According to r2SCAN ΔSCF on r2SCAN+rVV10 geometries, a Cl atom (in BCl2; bonded to B; one of 2 alike) of the adsorbed product of the step Si-H* + BCl3 → Si-BCl2* + HCl on H/Si0.5Ge0.5(100)-(2×1) with two H per dimer, one on each atom (coverage 0.82 per nm²) (remark: its lab check passed, but had no case like this; one random arrangement of the alloy; the product may have lower forms) has a Cl 2p3/2 binding energy (referenced to the vacuum level of the adsorbate-free surface, calibrated to one measured line) of 204.61 eV. According to PBEsol on r2SCAN geometries, interstitially incorporated Hf in amorphous Ta75Si25 (relaxed from the largest voids, mean over sites) (remark: the same calculation in r2SCAN missed its lab check; a learned potential made the glass; single hops understate the barrier to diffusion) has a single-hop diffusion barrier, easiest hop of 1.58 eV and a solution energy at the transition state of the lowest-barrier hop (bulk Hf reference) of 3.20 eV.